Relaxed structures from a DFT study of interstitial Fe in Al2SbAs (P-4m2)

They can include metastable forms and reference structures, such as a clean host or a free molecule. Learned potentials proposed many of the starting structures, and made any amorphous part.

A periodic cell (Al24As12FeSb12, charge +2, atomic moments summing to 3.6 μB), relaxed in r2SCAN+rVV10:
49
Lattice="-4.1789 -8.3578 -5.9181 4.1789 -8.3578 5.9181 -8.3578 4.1789 5.9181" pbc="T T T"
As -2.081 -10.461 -2.947
As -6.323 -6.273 -2.919
Al -2.102 -12.561 -1.615
Al -6.265 -8.379 -1.587
Al -2.087 -8.394 -1.589
Al -2.111 -4.15 -1.593
Al -6.261 -4.149 -1.614
Sb -4.166 -12.528 0.007
Sb -8.35 -8.349 0.004
Sb -4.179 -8.349 0
Sb -8.384 -4.16 -0.013
Sb -4.197 -4.183 0.002
Sb -0.021 -4.18 -0.001
Al -4.152 -10.44 1.585
Al 0.031 -10.425 1.613
Al -8.383 -6.27 1.601
Al -4.155 -6.268 1.582
Al -0.025 -6.273 1.596
Al -4.142 -2.092 1.578
Al 0.021 -2.108 1.614
Al -0.072 -14.606 1.675
Al -8.277 -2.099 1.685
As -2.074 -10.451 2.938
As -6.262 -6.21 2.916
As -6.267 -10.449 2.974
As 2.097 -10.429 2.98
As -2.098 -6.273 2.973
As -10.444 -2.091 2.954
As -6.203 -2.09 2.99
As -2.072 -2.084 2.953
Al -6.271 -12.623 4.218
Al -6.293 -8.281 4.23
Al -2.065 -8.378 4.292
Al 2.071 -8.319 4.306
Al -6.253 -4.173 4.349
Al -2.062 -4.176 4.309
Al -6.274 -0.01 4.353
Sb -8.336 -12.521 5.912
Sb -8.346 -8.36 5.917
Sb -4.2 -8.381 5.898
Sb 0 -8.366 5.918
Sb -8.354 -4.181 5.914
Sb -4.144 -4.18 5.916
Fe -6.271 -10.452 5.98
Al -4.218 -6.262 7.508
Al -0.003 -6.27 7.48
Al -4.203 -2.087 7.508
As -2.1 -6.338 8.828
As -6.28 -2.086 8.859

A periodic cell (Al24As12FeSb12, charge +4, atomic moments summing to 3.6 μB), relaxed in r2SCAN+rVV10:
49
Lattice="-4.1789 -8.3578 -5.9181 4.1789 -8.3578 5.9181 -8.3578 4.1789 5.9181" pbc="T T T"
As -2.077 -10.439 -2.911
As -6.334 -6.252 -2.891
Al -2.064 -12.544 -1.603
Al -6.292 -8.364 -1.572
Al -2.065 -8.358 -1.59
Al -6.289 -4.119 -1.599
Al -2.086 -4.132 -1.598
Sb -4.158 -12.517 -0.022
Sb -8.367 -8.323 0.007
Sb -4.177 -8.329 -0.027
Sb -4.193 -4.167 -0.026
Sb -0.016 -4.158 0.003
Sb -8.411 -4.133 -0.01
Al -4.148 -10.427 1.64
Al 0.056 -10.393 1.645
Al -8.4 -6.248 1.636
Al -0.016 -6.25 1.63
Al -4.14 -2.074 1.645
Al -0.084 -14.584 1.728
Al -4.164 -6.252 1.651
Al -8.272 -2.07 1.713
Al 0.038 -2.092 1.655
As -2.058 -10.439 2.94
As -6.281 -6.185 2.926
As -6.28 -10.43 2.96
As 2.104 -10.399 3.011
As -2.092 -6.263 2.988
As 2.078 -6.24 2.961
As -10.441 -2.066 2.953
As -6.207 -2.07 3.007
As -2.06 -2.064 2.969
Al -6.277 -12.6 4.209
Al -6.291 -8.267 4.219
Al -2.086 -8.374 4.299
Al 2.107 -8.286 4.316
Al -2.081 -4.164 4.314
Al -6.253 -4.154 4.355
Al -6.277 0.01 4.361
Sb -8.315 -12.491 5.932
Fe -6.272 -10.436 5.899
Sb -4.218 -8.362 5.895
Sb -8.319 -8.347 5.933
Sb 0.007 -8.349 5.891
Sb -8.345 -4.152 5.912
Sb -4.153 -4.16 5.913
Al -0.015 -6.256 7.545
Al -4.229 -6.238 7.536
Al -4.22 -2.066 7.527
As -2.117 -6.324 8.839

A periodic cell (Al24As12FeSb12, atomic moments summing to 2.2 μB), relaxed in r2SCAN+rVV10 with forces of up to 0.14 eV/Å left:
49
Lattice="-4.1789 -8.3578 -5.9181 4.1789 -8.3578 5.9181 -8.3578 4.1789 5.9181" pbc="T T T"
As -6.257 -6.265 -2.964
As -2.092 -10.461 -2.944
Al -2.077 -12.56 -1.601
Al -6.269 -8.359 -1.607
Al -2.091 -8.372 -1.603
Al -6.271 -4.164 -1.616
Al -2.096 -4.173 -1.605
Sb -4.172 -12.534 0.001
Sb -4.182 -8.358 0.001
Sb -0.002 -8.364 0.001
Sb -8.357 -8.349 -0.003
Sb -12.523 -4.177 0.004
Sb -8.365 -4.167 -0.004
Sb -4.188 -4.183 0.001
Sb -0.007 -4.174 0.002
Al 0.018 -14.631 1.606
Al 0.028 -10.452 1.601
Al -4.165 -10.447 1.598
Al -8.377 -6.263 1.601
Al -4.181 -6.271 1.599
Al -0.009 -6.27 1.59
Al -8.363 -2.086 1.599
Al -4.186 -2.089 1.589
Al 0.007 -2.09 1.61
As -2.074 -10.446 2.942
As -6.265 -10.445 2.956
As 2.1 -10.44 2.973
As -6.274 -6.277 2.96
As -2.09 -6.269 2.961
As -10.439 -2.093 2.96
As -6.274 -2.088 2.957
As -2.094 -2.09 2.955
Al -6.272 -12.527 4.306
Al -6.257 -8.37 4.311
Al -2.086 -8.367 4.305
Al 2.095 -8.34 4.319
Al -6.273 -4.183 4.314
Al -2.086 -4.178 4.315
Al -6.275 0.007 4.317
Fe -6.267 -10.451 5.935
Sb -8.335 -8.372 5.923
Sb -4.177 -8.358 5.919
Sb 0.001 -8.354 5.916
Sb -4.178 -4.178 5.914
Al -4.188 -6.263 7.518
Al 0.004 -6.265 7.513
Al -4.185 -2.085 7.511
As -2.089 -6.26 8.877
As -6.272 -2.092 8.864

A periodic cell (Al24As12FeSb12, atomic moments summing to 3.2 μB), relaxed in r2SCAN+rVV10:
49
Lattice="-4.1789 -8.3578 -5.9181 4.1789 -8.3578 5.9181 -8.3578 4.1789 5.9181" pbc="T T T"
As -2.088 -6.267 -2.954
As -6.327 -6.27 -2.94
Al -2.098 -12.54 -1.604
Al -6.283 -8.366 -1.593
Al -2.087 -8.369 -1.587
Al -6.277 -4.161 -1.606
Al -2.088 -4.163 -1.6
Sb -0.009 -12.529 0.012
Sb -8.358 -8.353 0.013
Sb -4.189 -8.354 0.001
Sb -8.381 -4.17 -0.008
Sb -4.184 -4.184 -0.01
Sb -0.001 -4.167 0.002
Al -4.174 -10.446 1.597
Al 0.017 -10.424 1.602
Al -8.36 -6.26 1.604
Al -4.183 -6.263 1.594
Al -0.01 -6.257 1.595
Al -8.337 -2.065 1.622
Al -4.151 -2.092 1.582
Al 0.022 -2.08 1.601
Al -0.044 -14.593 1.667
As -2.082 -10.445 2.945
As -6.267 -10.465 2.983
As -10.437 -6.268 2.969
As -2.094 -6.262 2.958
As 2.087 -6.259 2.955
As -6.269 -6.248 2.962
As -6.231 -2.109 2.95
As -2.072 -2.084 2.953
Al -6.258 -12.622 4.224
Al -2.06 -8.357 4.295
Al -6.268 -8.346 4.306
Al 2.108 -8.336 4.311
Al -6.254 -4.176 4.321
Al -2.086 -4.173 4.315
Al -6.266 -0.045 4.327
Sb -8.32 -12.509 5.917
Fe -6.283 -10.478 5.937
Sb 0.021 -8.367 5.901
Sb -4.154 -8.349 5.898
Sb -8.346 -4.163 5.916
Sb -4.168 -4.174 5.927
Sb -0.004 -4.18 5.924
Al -4.201 -6.269 7.506
Al -0.023 -6.287 7.493
Al -4.183 -2.085 7.521
As -2.107 -6.357 8.85
As -6.261 -6.256 8.883

A periodic cell (Al24As12FeSb12, charge -2, atomic moments summing to 1.9 μB), relaxed in r2SCAN+rVV10 with forces of up to 0.14 eV/Å left:
49
Lattice="-4.1789 -8.3578 -5.9181 4.1789 -8.3578 5.9181 -8.3578 4.1789 5.9181" pbc="T T T"
Al -4.181 -7.357 -3.569
As -6.341 -6.119 -3.017
Fe -4.179 -9.344 -2.218
Al -6.241 -8.206 -1.703
Al -2.101 -8.217 -1.714
Al -1.963 -12.541 -1.581
Al -6.283 -4.116 -1.609
Al -2.067 -4.092 -1.625
Sb -4.161 -12.453 -0.068
Sb -0.04 -8.373 -0.047
Sb -8.316 -8.296 -0.039
Sb -8.381 -4.106 -0.013
Sb -4.172 -4.121 -0.025
Sb 0 -4.143 0
Sb 0.013 -12.795 0.11
Sb -4.157 -8.326 0.122
Al -0.011 -10.548 1.452
Al 0.002 -6.269 1.532
Al 0.011 -1.981 1.515
Al -4.174 -10.428 1.637
Al -8.369 -6.203 1.575
Al -4.182 -6.188 1.599
Al -8.342 -1.992 1.559
Al -4.165 -2.016 1.572
As -6.282 -10.398 2.941
As -2.051 -10.42 2.94
As -6.276 -6.21 2.949
As -2.072 -6.249 2.927
As -6.258 -2.023 2.933
As -10.383 -1.943 2.917
As -10.398 -6.302 2.972
As -2.127 -2.104 2.958
Al 2.072 -8.321 4.215
Al -6.281 -12.49 4.27
Al -6.378 -8.299 4.342
Al -2.082 -8.331 4.268
Al -2.092 -4.172 4.284
Al -6.288 -4.12 4.303
Al -6.264 0.058 4.315
Sb -4.184 -8.299 5.838
Sb 0.013 -8.297 5.873
Sb -4.175 -4.14 5.889
Al -0.025 -6.181 7.445
Al -4.197 -6.237 7.475
Al -4.173 -2.038 7.468
As -6.302 -6.229 8.806
As -2.098 -6.226 8.828
As -6.274 -2.051 8.813
Sb -4.208 -4.139 11.689

A periodic cell (Al24As12FeSb12, charge -4), relaxed in r2SCAN+rVV10 with forces of up to 0.12 eV/Å left:
49
Lattice="-4.1789 -8.3578 -5.9181 4.1789 -8.3578 5.9181 -8.3578 4.1789 5.9181" pbc="T T T"
Al -4.178 -9.348 -3.618
As -6.24 -6.203 -2.974
As -2.133 -6.176 -2.929
Fe -4.191 -7.458 -2.333
Al -2.059 -12.623 -1.657
Al -6.183 -8.49 -1.722
Al -2.18 -8.473 -1.731
Al -6.301 -4.173 -1.627
Al -1.972 -4.147 -1.569
Sb -0.107 -8.349 -0.055
Sb -4.182 -4.25 -0.053
Sb -0.018 -12.626 0.008
Sb -8.37 -4.213 0.026
Sb -4.184 -8.358 0.122
Sb 0.003 -3.925 0.144
Al 0.012 -14.838 1.478
Al -0.035 -10.464 1.522
Al -0.025 -6.183 1.46
Al -4.144 -10.478 1.557
Al -8.321 -6.366 1.559
Al -4.16 -6.285 1.647
Al -4.22 -2.185 1.565
Al -8.45 -2.143 1.667
As -6.236 -10.498 2.927
As -10.368 -6.419 2.907
As -2.162 -2.238 2.909
As -6.298 -2.139 2.948
As -2.08 -10.441 2.964
As -6.27 -6.295 2.984
As -2.039 -6.292 2.964
Al -6.221 -12.63 4.235
Al 2.058 -8.394 4.173
Al -6.282 -8.406 4.318
Al -2.061 -8.366 4.305
Al -6.321 -4.204 4.339
Al -2.083 -4.229 4.306
Al -6.365 -0.068 4.373
Sb -4.112 -0.041 5.809
Sb -4.17 -8.43 5.907
Sb 0.047 -8.42 5.902
Sb -4.182 -4.23 5.906
Sb 0.027 -4.232 5.898
Al -4.19 -6.325 7.497
Al 0.081 -6.336 7.52
Al -4.152 -2.096 7.461
As -2.059 -6.37 8.814
As -6.313 -6.302 8.8
As -6.285 -2.126 8.775
Sb -4.19 -4.291 11.589

A periodic cell (Al24As12FeSb12, charge -3, atomic moments summing to 1.1 μB), relaxed in r2SCAN+rVV10 with forces of up to 0.11 eV/Å left:
49
Lattice="-4.1789 -8.3578 -5.9181 4.1789 -8.3578 5.9181 -8.3578 4.1789 5.9181" pbc="T T T"
Al -4.193 -7.395 -3.579
As -6.34 -6.127 -2.994
Fe -4.206 -9.34 -2.268
Al -2.159 -8.256 -1.704
Al -6.194 -8.227 -1.665
Al -1.949 -12.541 -1.59
Al -6.283 -4.123 -1.6
Al -2.07 -4.103 -1.624
Sb -4.149 -12.438 -0.064
Sb -0.06 -8.372 -0.06
Sb -8.301 -8.292 -0.037
Sb -8.387 -4.113 -0.004
Sb -4.174 -4.112 -0.013
Sb 0 -4.124 -0.001
Sb 0.017 -12.799 0.118
Sb -4.141 -8.296 0.135
Al -0.014 -10.541 1.447
Al -0.009 -6.262 1.521
Al 0.015 -1.949 1.502
Al -4.157 -10.396 1.627
Al -8.396 -6.21 1.604
Al -4.183 -6.191 1.599
Al -8.367 -2.002 1.578
Al -4.148 -2.009 1.597
As -6.267 -10.388 2.936
As -2.071 -6.246 2.935
As -2.101 -2.117 2.929
As -10.405 -1.957 2.93
As -6.265 -2.028 2.928
As -2.045 -10.422 2.95
As -10.434 -6.327 2.953
As -6.275 -6.2 2.951
Al 2.066 -8.324 4.2
Al -6.272 -12.488 4.257
Al -6.376 -8.289 4.343
Al -2.076 -8.328 4.271
Al -2.078 -4.159 4.274
Al -6.293 -4.12 4.311
Al -6.258 0.048 4.322
Sb -4.181 -8.308 5.845
Sb 0.018 -8.293 5.881
Sb -4.164 -4.136 5.889
Al -4.194 -6.236 7.474
Al -0.009 -6.17 7.452
Al -4.169 -2.032 7.47
As -6.305 -6.239 8.801
As -2.092 -6.233 8.825
As -6.28 -2.055 8.803
Sb -4.208 -4.124 11.649

A periodic cell (Al24As12FeSb12, charge -1, atomic moments summing to 1.4 μB), relaxed in r2SCAN+rVV10 with forces of up to 0.26 eV/Å left:
49
Lattice="-4.1789 -8.3578 -5.9181 4.1789 -8.3578 5.9181 -8.3578 4.1789 5.9181" pbc="T T T"
Al -4.177 -7.341 -3.56
As -6.329 -6.153 -2.999
Fe -4.179 -9.374 -2.224
Al -6.302 -8.233 -1.673
Al -2.046 -8.242 -1.676
Al -1.972 -12.52 -1.574
Al -6.27 -4.108 -1.623
Al -2.073 -4.102 -1.624
Sb -4.159 -12.445 -0.064
Sb -8.347 -8.299 -0.009
Sb -8.368 -4.099 -0.035
Sb -4.172 -4.088 -0.027
Sb 0.014 -12.811 0.1
Sb -4.169 -8.295 0.074
Al 0.005 -10.578 1.477
Al 0.012 -2.063 1.489
Al -8.346 -2.001 1.546
Al -4.183 -10.414 1.617
Al 0.005 -6.3 1.552
Al -8.354 -6.178 1.556
Al -4.193 -6.153 1.583
Al -4.19 -1.979 1.553
As -6.281 -10.389 2.938
As -2.059 -10.411 2.919
As -6.278 -6.206 2.943
As -2.087 -6.234 2.915
As -2.128 -2.074 2.937
As -10.382 -1.98 2.936
As -6.265 -2.02 2.931
As -10.402 -6.262 2.954
Al 2.076 -8.315 4.243
Al -6.273 -12.478 4.273
Al -6.375 -8.297 4.337
Al -2.1 -8.32 4.262
Al -2.088 -4.155 4.286
Al -6.285 -4.117 4.296
Al -6.26 0.063 4.302
Sb -4.193 -8.295 5.843
Sb -0.003 -8.269 5.86
Sb -8.366 -4.23 5.901
Sb -4.178 -4.129 5.881
Sb -8.351 -0.027 5.9
Al -4.186 -6.229 7.468
Al -0.019 -6.178 7.452
Al -4.182 -2.045 7.482
As -6.279 -6.228 8.82
As -2.093 -6.214 8.834
As -6.274 -2.046 8.834
Sb -4.194 -4.173 11.731

A periodic cell (Al24As12FeSb12, charge -1, atomic moments summing to 2.5 μB), relaxed in r2SCAN+rVV10:
49
Lattice="-4.1789 -8.3578 -5.9181 4.1789 -8.3578 5.9181 -8.3578 4.1789 5.9181" pbc="T T T"
As -2.088 -10.454 -2.954
As -6.271 -6.268 -2.973
Al -2.088 -12.549 -1.607
Al -6.277 -8.352 -1.604
Al -2.085 -8.369 -1.599
Al -6.266 -4.176 -1.614
Al -2.084 -4.173 -1.602
Sb -0.003 -12.534 0.003
Sb -8.36 -8.351 0.004
Sb -4.183 -8.353 -0.003
Sb -8.347 -4.18 -0.001
Sb -4.179 -4.179 -0.005
Sb 0 -0.006 0.002
Al 0.02 -14.627 1.603
Al -4.169 -10.45 1.589
Al 0.014 -10.445 1.599
Al -8.361 -6.264 1.604
Al -4.189 -6.262 1.599
Al -0.009 -6.27 1.591
Al -8.366 -2.083 1.595
Al -4.171 -2.087 1.59
Al 0.005 -2.094 1.603
As -6.263 -10.449 2.947
As -2.082 -10.448 2.949
As -6.259 -2.089 2.947
As 2.093 -10.443 2.964
As -6.271 -6.267 2.974
As -2.094 -6.27 2.958
As -10.438 -2.092 2.969
As -2.085 -2.089 2.962
Al -6.268 -12.52 4.313
Al -6.267 -8.379 4.313
Al -2.083 -8.363 4.31
Al 2.092 -8.347 4.313
Al -6.267 -4.173 4.311
Al -2.092 -4.18 4.318
Al -6.267 -0.006 4.314
Fe -6.271 -10.445 5.935
Sb 0.005 -8.355 5.912
Sb -4.171 -8.344 5.917
Sb -8.352 -4.182 5.919
Sb -4.182 -4.181 5.92
Sb 0 -4.186 5.915
Sb -8.353 0 5.92
Al -4.181 -6.264 7.525
Al -0.013 -6.274 7.517
Al -4.181 -2.088 7.509
As -2.094 -6.272 8.893
As -6.27 -2.09 8.867

A periodic cell (Al24As12FeSb12, charge -1, atomic moments summing to 3.5 μB), relaxed in r2SCAN+rVV10:
49
Lattice="-4.1789 -8.3578 -5.9181 4.1789 -8.3578 5.9181 -8.3578 4.1789 5.9181" pbc="T T T"
As -2.092 -10.438 -2.951
As -2.108 -6.26 -2.958
As -6.3 -6.274 -2.909
Al -2.111 -12.539 -1.615
Al -6.264 -8.368 -1.579
Al -2.112 -8.359 -1.598
Al -6.265 -4.157 -1.595
Al -2.11 -4.16 -1.611
Sb -4.172 -12.536 0.032
Sb -0.014 -12.533 -0.014
Sb -8.354 -8.352 0.019
Sb -4.182 -8.358 0.033
Sb -0.01 -8.345 -0.008
Sb -8.383 -4.164 -0.024
Sb -4.183 -4.174 0.015
Sb -0.016 -4.16 -0.006
Al -0.061 -14.593 1.641
Al -4.165 -10.445 1.633
Al 0.022 -10.438 1.589
Al -4.174 -6.256 1.61
Al -0.014 -6.251 1.585
Al -8.368 -6.242 1.601
Al -8.357 -2.069 1.6
Al -4.169 -2.091 1.612
Al 0.012 -2.064 1.594
As -6.274 -6.224 2.945
As -6.272 -10.47 3
As -2.056 -10.446 2.958
As -2.077 -6.253 2.966
As 2.074 -6.262 2.953
As -6.26 -2.107 2.966
As -2.07 -2.081 2.967
Al -6.258 -12.651 4.213
Al -2.043 -8.356 4.293
Al -6.262 -8.332 4.297
Al 2.103 -8.344 4.298
Al -6.261 -4.175 4.327
Al -2.065 -4.17 4.319
Al -6.269 -0.043 4.33
Sb -8.323 -12.502 5.9
Fe -6.298 -10.477 5.917
Sb -4.146 -8.36 5.879
Sb 0.032 -8.379 5.913
Sb -4.158 -4.174 5.925
Al -4.188 -6.287 7.492
Al 0.015 -6.298 7.502
Al -4.182 -2.086 7.534
As -2.089 -6.385 8.821
As -6.254 -6.264 8.868

A periodic cell (Al24As12FeSb12, charge +1, atomic moments summing to 2.9 μB), relaxed in r2SCAN+rVV10:
49
Lattice="-4.1789 -8.3578 -5.9181 4.1789 -8.3578 5.9181 -8.3578 4.1789 5.9181" pbc="T T T"
As -2.087 -10.451 -2.949
As -6.307 -6.27 -2.929
As -2.093 -6.264 -2.948
Al -2.095 -12.548 -1.609
Al -6.273 -8.373 -1.59
Al -2.092 -8.376 -1.587
Al -6.271 -4.15 -1.606
Al -2.103 -4.154 -1.592
Sb -4.172 -12.53 0.003
Sb -0.002 -12.531 0.011
Sb -8.359 -8.351 0.001
Sb -4.185 -8.358 0.002
Sb -8.382 -4.166 -0.009
Sb -4.195 -4.185 0.003
Sb -0.012 -4.167 0
Al -4.16 -10.444 1.592
Al 0.028 -10.426 1.606
Al -8.376 -6.268 1.601
Al -4.176 -6.273 1.592
Al -0.012 -6.26 1.588
Al -8.335 -2.062 1.628
Al -4.169 -2.093 1.586
Al 0.014 -2.084 1.603
Al -0.046 -14.593 1.665
As -2.074 -10.443 2.944
As -6.272 -6.27 2.949
As -6.265 -10.47 2.971
As -2.09 -6.263 2.958
As -6.252 -2.11 2.967
As -2.083 -2.085 2.952
Al -6.259 -12.623 4.228
Al -2.053 -8.359 4.291
Al -6.262 -8.347 4.308
Al 2.101 -8.325 4.314
Al -6.264 -4.194 4.332
Al -2.075 -4.174 4.31
Al -6.277 -0.028 4.334
Sb -8.322 -12.51 5.918
Sb 0.019 -8.368 5.912
Sb -4.148 -8.348 5.9
Sb -8.356 -4.173 5.916
Sb -4.161 -4.171 5.911
Fe -6.276 -10.478 5.956
Al -4.205 -6.257 7.502
Al 0.001 -6.275 7.484
Al -4.191 -2.083 7.509
As -2.096 -6.335 8.834
As -6.256 -6.25 8.892
As -6.273 -2.081 8.864

A periodic cell (Al24As12FeSb12, charge +1, atomic moments summing to 3.9 μB), relaxed in r2SCAN+rVV10:
49
Lattice="-4.1789 -8.3578 -5.9181 4.1789 -8.3578 5.9181 -8.3578 4.1789 5.9181" pbc="T T T"
As -6.353 -6.273 -2.928
Al -2.109 -12.547 -1.602
Al -6.277 -8.371 -1.588
Al -2.087 -8.376 -1.594
Al -6.271 -4.161 -1.611
Al -2.095 -4.163 -1.612
Sb -4.184 -12.534 0.016
Sb -8.343 -8.351 0.027
Sb -4.185 -8.346 0
Sb -8.381 -4.163 -0.014
Sb -4.182 -4.182 -0.018
Sb -0.01 -4.18 -0.008
Al -4.171 -10.439 1.594
Al 0.012 -10.417 1.603
Al -8.362 -6.254 1.606
Al -4.163 -6.255 1.581
Al -0.023 -6.263 1.602
Al -4.12 -2.094 1.572
Al 0.032 -2.102 1.606
Al -0.08 -14.598 1.673
Al -8.264 -2.102 1.683
As -2.085 -10.451 2.941
As -6.255 -6.181 2.93
As -10.44 -2.092 2.933
As -6.269 -10.45 2.998
As 2.087 -10.433 2.966
As -10.431 -6.274 2.971
As -2.103 -6.271 2.973
As 2.079 -6.259 2.952
As -6.169 -2.095 2.98
As -2.058 -2.083 2.953
Al -6.264 -12.64 4.211
Al -6.299 -8.275 4.232
Al -2.08 -8.375 4.301
Al 2.082 -8.33 4.301
Al -6.238 -4.156 4.345
Al -2.077 -4.174 4.315
Al -6.253 -0.036 4.351
Sb -8.333 -12.517 5.912
Fe -6.277 -10.469 5.945
Sb -8.355 -8.351 5.919
Sb -4.21 -8.384 5.901
Sb 0.005 -8.371 5.9
Sb -8.347 -4.161 5.909
Sb -4.149 -4.182 5.939
Al -4.216 -6.28 7.513
Al -0.031 -6.29 7.486
Al -4.19 -2.089 7.529
As -2.113 -6.378 8.841

A periodic cell (Al24As12FeSb12, charge +3, atomic moments summing to 3.1 μB), relaxed in r2SCAN+rVV10:
49
Lattice="-4.1789 -8.3578 -5.9181 4.1789 -8.3578 5.9181 -8.3578 4.1789 5.9181" pbc="T T T"
As -2.077 -10.464 -2.93
As -6.328 -6.268 -2.92
As -2.086 -6.27 -2.934
Al -2.084 -12.574 -1.612
Al -6.271 -8.375 -1.588
Al -2.08 -8.4 -1.574
Al -6.267 -4.138 -1.614
Al -2.108 -4.147 -1.577
Sb -4.159 -12.532 -0.011
Sb -4.183 -8.345 -0.01
Sb -4.203 -4.181 -0.001
Sb -0.017 -4.181 0.004
Sb -8.411 -4.148 -0.04
Al -4.148 -10.444 1.583
Al 0.052 -10.428 1.633
Al -8.398 -6.263 1.606
Al -4.158 -6.267 1.597
Al -0.019 -6.278 1.619
Al -4.142 -2.089 1.593
Al 0.03 -2.11 1.64
Al -0.06 -14.611 1.712
Al -8.293 -2.097 1.709
As -2.066 -10.454 2.924
As -6.269 -10.449 2.949
As -6.275 -6.199 2.901
As 2.106 -10.431 2.998
As -2.1 -6.278 2.973
As -6.211 -2.086 2.981
As -2.07 -2.082 2.954
Al -6.287 -12.622 4.189
Al -6.292 -8.279 4.194
Al -2.063 -8.387 4.289
Al 2.08 -8.313 4.314
Al -6.255 -4.167 4.335
Al -2.061 -4.18 4.306
Al -6.284 -0.007 4.342
Sb -8.324 -12.517 5.913
Sb -8.32 -8.372 5.912
Sb -4.215 -8.388 5.872
Sb 0.001 -8.369 5.908
Sb -8.341 -4.184 5.913
Sb -4.151 -4.183 5.894
Sb -4.184 0.014 5.904
Fe -6.266 -10.44 6.005
Al -4.226 -6.265 7.512
Al -0.006 -6.271 7.487
Al -4.205 -2.088 7.506
As -2.108 -6.344 8.813
As -6.273 -2.091 8.861

A periodic cell (Al24As12FeSb12, charge +3, atomic moments summing to 4.1 μB), relaxed in r2SCAN+rVV10 with forces of up to 0.16 eV/Å left:
49
Lattice="-4.1789 -8.3578 -5.9181 4.1789 -8.3578 5.9181 -8.3578 4.1789 5.9181" pbc="T T T"
As -2.083 -10.465 -2.948
As -6.337 -6.275 -2.896
Al -2.063 -12.561 -1.626
Al -6.297 -8.392 -1.579
Al -2.06 -8.378 -1.632
Al -2.08 -4.157 -1.637
Al -6.295 -4.144 -1.605
Sb -4.157 -12.534 -0.03
Sb -8.36 -8.348 0.015
Sb -4.167 -8.349 -0.046
Sb -12.517 -4.166 0.012
Sb -8.39 -4.161 0.009
Sb -4.182 -4.19 -0.044
Sb -0.023 -4.184 -0.013
Al -4.151 -10.441 1.631
Al 0.037 -10.424 1.6
Al -8.387 -6.273 1.61
Al -4.165 -6.274 1.634
Al -0.018 -6.275 1.581
Al -4.139 -2.099 1.629
Al 0.029 -2.118 1.606
Al -0.117 -14.619 1.678
Al -8.244 -2.088 1.671
As -2.06 -10.457 2.938
As 2.073 -6.263 2.938
As -6.275 -6.215 2.933
As -10.447 -2.087 2.897
As -6.279 -10.446 2.964
As 2.094 -10.421 2.972
As -2.083 -6.276 2.969
As -6.2 -2.09 3.01
As -2.056 -2.089 2.955
Al -6.273 -12.596 4.241
Al -6.277 -8.296 4.237
Al -2.093 -8.382 4.287
Al 2.104 -8.317 4.292
Al -2.09 -4.183 4.308
Al -6.253 -4.179 4.36
Al -6.27 -0.002 4.362
Sb -8.331 -8.371 5.93
Sb -4.195 -8.368 5.911
Sb 0.005 -8.366 5.882
Sb -8.36 -4.18 5.902
Sb -4.151 -4.177 5.92
Fe -6.274 -10.435 5.958
Al -4.216 -6.252 7.514
Al -0.024 -6.27 7.538
Al -4.215 -2.087 7.505
As -2.116 -6.322 8.856

A periodic cell (Al24As12FeSb12, charge +2, atomic moments summing to 3.6 μB), relaxed in r2SCAN+rVV10 with forces of up to 0.26 eV/Å left:
49
Lattice="-4.1789 -8.3578 -5.9181 4.1789 -8.3578 5.9181 -8.3578 4.1789 5.9181" pbc="T T T"
As -2.141 -6.33 -2.964
As -6.31 -6.245 -2.918
Al -2.119 -4.248 -1.681
Al -6.33 -8.331 -1.589
Al -6.324 -4.138 -1.592
Al -2.093 -12.553 -1.536
Al -2.116 -8.364 -1.53
Sb 0.007 -12.555 0.033
Sb -4.237 -8.355 0.009
Sb -0.019 -8.356 0.041
Sb -8.395 -4.183 0.024
Sb -4.194 -4.156 0.017
Sb -0.061 -4.165 0.032
Sb -0.048 -0.035 0.028
Fe -2.14 -2.113 0.229
Al -0.075 -14.632 1.629
Al -0.057 -10.457 1.613
Al -4.239 -10.45 1.604
Al -8.342 -6.277 1.596
Al -4.188 -6.282 1.627
Al -0.043 -6.278 1.639
Al -8.414 -2.088 1.593
Al -4.343 -2.065 1.708
Al 0.116 -2.097 1.734
As -2.101 -2.089 2.943
As -6.307 -10.455 2.99
As -2.14 -10.448 2.957
As 2.063 -10.449 2.975
As -10.381 -6.276 3.043
As -6.277 -6.268 2.97
As -2.114 -6.292 2.985
As 2.071 -6.238 2.961
As -6.383 -2.089 3.042
Al -6.288 -12.551 4.322
Al -6.278 -8.359 4.33
Al -2.142 -8.389 4.318
Al 2.033 -8.314 4.278
Al -2.101 -4.213 4.325
Al -6.31 0.043 4.337
Al -6.301 -4.208 4.356
Sb -4.203 -8.354 5.943
Sb -0.041 -8.358 5.944
Sb -4.195 -4.167 5.915
Sb -0.026 -4.185 5.931
Sb -4.23 -0.013 5.937
Al -4.181 -6.254 7.507
Al -4.192 -2.101 7.522
Al -0.019 -6.249 7.551
As -2.116 -6.263 8.884

A periodic cell (Al24As12FeSb12, charge +2, atomic moments summing to 3.5 μB), relaxed in r2SCAN+rVV10 with forces of up to 0.11 eV/Å left:
49
Lattice="-4.1789 -8.3578 -5.9181 4.1789 -8.3578 5.9181 -8.3578 4.1789 5.9181" pbc="T T T"
As -2.102 -6.228 -2.95
As -6.247 -6.231 -2.943
Al -2.085 -12.506 -1.597
Al -6.277 -8.379 -1.562
Al -2.063 -8.385 -1.593
Fe -4.188 -6.224 -1.572
Al -6.27 -4.089 -1.56
Al -2.058 -4.072 -1.589
Sb -4.15 -12.489 0.026
Sb -8.355 -8.325 0.024
Sb 0.002 -8.309 0.015
Sb -8.356 -4.157 0.025
Sb 0.004 -4.153 0.02
Sb -4.155 -8.368 0.068
Sb -4.15 -4.097 0.077
Al 0.006 -14.584 1.481
Al 0.002 -10.393 1.602
Al -8.347 -6.242 1.613
Al 0.006 -6.233 1.616
Al 0 -2.062 1.597
Al -8.279 -2.047 1.566
Al -4.18 -10.479 1.706
Al -4.163 -6.239 1.675
Al -4.176 -1.99 1.71
As -10.45 -6.252 2.948
As -6.281 -10.404 2.99
As -2.062 -10.392 2.991
As 2.087 -10.385 2.957
As -6.269 -6.235 2.977
As -2.063 -6.237 2.997
As 2.092 -6.228 2.971
As -6.272 -2.064 3.018
As -2.061 -2.08 2.993
Al -6.255 -12.494 4.331
Al -6.254 -8.319 4.335
Al 2.098 -8.309 4.323
Al -6.266 0.04 4.35
Al -2.086 -8.315 4.368
Al -6.258 -4.164 4.354
Al -2.084 -4.16 4.368
Sb -8.349 -12.532 5.912
Sb -8.355 -8.277 5.911
Sb -4.182 -8.302 5.95
Sb 0.026 -8.343 5.944
Sb -4.172 -4.143 5.945
Al -4.17 -6.218 7.536
Al -0.074 -6.236 7.491
Al -4.181 -2.06 7.527
As -2.087 -6.234 8.918
